Calculated properties

Crystal; System; Method; Remark; Interlayer spacing between cation layers 1 and 2 (numbered from the positively polarized surface) [Å]; Interlayer spacing between cation layers 2 and 3 (numbered from the positively polarized surface) [Å]; Interlayer spacing between cation layers 3 and 4 (numbered from the positively polarized surface) [Å]; Interlayer spacing between cation layers 4 and 5 (numbered from the positively polarized surface) [Å]; Interlayer spacing between cation layers 5 and 6 (numbered from the positively polarized surface) [Å]; Interlayer spacing between cation layers 6 and 7 (numbered from the positively polarized surface) [Å]
freestanding (011)-oriented ZrO2 thin film 8 cation layers thick, cut from the ferroelectric orthorhombic Pca2_1 phase; c-axis polarization, 38 Å² cell, 2 H2O added to each surface, 1 H⁺ relocated from the positively poled to the negatively poled surface; r²SCAN+rVV10; not checked against measurements; 1.686; 1.850; 1.780; 1.801; 1.787; 1.813
a free-standing (011) film of 8 cation layers cut from polar orthorhombic (Pca21) HfO2; polar axis c, with 1 HF taken up on each face per 37 Å² cell; r²SCAN+rVV10; "not checked against measurements; it may have no barrier to the lower form; only metastable"; 1.468; 1.954; 1.726; 1.863; 1.703; 1.904